Simulation summary

SiOₓ glass (x = 1.5, simulated as Si44O66), one NH3 molecule, at one cell's bottleneck, centred 2.77 Å from the nearest atom of the undisturbed glass, closest contact H to O 2.32 Å by r²SCAN+rVV10 (remark: the glass is a bond-switching model; for the intact gas, which may also react with the glass; the gas only turns or shifts at the saddle; one of the path's saddles is unconfirmed, so the barrier may be too low) → length of the hop over the barrier 0.0 Å, largest net move of an atom of the glass in the hop over the barrier 0.0 Å, barrier of that single hop from its shallower side (at coarser settings) 0.42 eV, barrier of that single hop from its deeper side (at coarser settings) 0.42 eV